MgSiF6 (magnesium hexafluorosilicate) (R-3) by r2SCAN+rVV10 -> bulk modulus 39 GPa